DFT results

Formula & System & Method & Smallest WBI between Ga and a bonded F atom & Greatest Wiberg index W(Ga–F) & WBI(Ga–OH) & WBI(Ga–OH₂) \\
\hline
[GaF$_{3}$(OH)(H$_{2}$O)]⁻ dissolved in water & five-coordinate TBP, S = 0 & ωB97M-V/SMD//B3LYP-D4 with no outer waters & 0.51 & 0.53 & 0.67 & 0.23 \\